LAK on r²SCAN geometries gives an In atom (neighbours O at 2.03, 2.11, 2.17 and 2.23 Å; H at 2.02 Å; nearest metal In at 3.14 Å; 2.02 Å from the defect) at an O vacancy holding one H (charge +1; as H on metal; the missing O was bonded to 3 In; nearest metals In at 2.1 Å, In at 2.1 Å, In at 2.2 Å, Zn at 2.9 Å and Ga at 3.4 Å) in amorphous InGaZnO₄ cooled from the melt at 3 K/ps (remark: such values missed their lab check, which had only other elements; a learned potential made the glass) a quadrupole coupling constant C_Q of ¹¹⁵In of 199 MHz and a η (EFG) of 0.48.